La- and F-doped o-Hf0.5Zr0.5O2 (Pca2₁), La on 12.5% of cation sites and F on 6.25% of anion sites, stress-free, one quasi-random Hf14Zr14La4O60F4 cell, single domain, axis 1 the long one and 3 along the polarization as counted from fluorite; LDA (remark: not checked against measurements); elastic constant C11 344 GPa; elastic constant C22 362 GPa; elastic constant C33 372 GPa; elastic constant C23 145 GPa; elastic constant C13 131 GPa; elastic constant C12 146 GPa
polar orthorhombic (Pca21) ZrO2 with Zn on 6.25% of the cation sites and W on 6.25% of the cation sites, stress-free, one quasi-random Zr28Zn2W2O64 cell, single domain, axis 1 the long one and 3 along the polarization as counted from fluorite; HSE06 (remark: not checked against measurements); elastic constant C11 240 GPa; elastic constant C22 355 GPa; elastic constant C33 362 GPa; elastic constant C23 115 GPa; elastic constant C13 60 GPa; elastic constant C12 89 GPa
Y- and H-doped o-Hf0.5Zr0.5O2 (Pca2₁), Y on 6.25% of cation sites and H on 3.12% of anion sites, stress-free, one quasi-random Hf15Zr15Y2O62H2 cell, single domain, axis 1 the long one and 3 along the polarization as counted from fluorite; r2SCAN (remark: not checked against measurements); elastic constant C11 357 GPa; elastic constant C22 389 GPa; elastic constant C33 384 GPa; elastic constant C23 128 GPa; elastic constant C13 106 GPa; elastic constant C12 138 GPa
polar orthorhombic (Pca21) ZrO2 with Sc on 12.5% of the cation sites and W on 6.25% of the cation sites, stress-free, one quasi-random Zr26Sc4W2O64 cell, single domain, axis 1 the long one and 3 along the polarization as counted from fluorite; r2SCAN+rVV10 (remark: not checked against measurements); elastic constant C11 322 GPa; elastic constant C22 358 GPa; elastic constant C33 360 GPa; elastic constant C23 114 GPa; elastic constant C13 88 GPa; elastic constant C12 117 GPa
polar orthorhombic (Pca21) Hf0.5Zr0.5O2 with Y on 3.12% of the cation sites and F on 1.56% of the anion sites, stress-free, one quasi-random Zr16Hf15YO63F cell, single domain, axis 1 the long one and 3 along the polarization as counted from fluorite; HSE06 (remark: not checked against measurements); elastic constant C11 361 GPa; elastic constant C22 408 GPa; elastic constant C33 400 GPa; elastic constant C23 132 GPa; elastic constant C13 103 GPa; elastic constant C12 138 GPa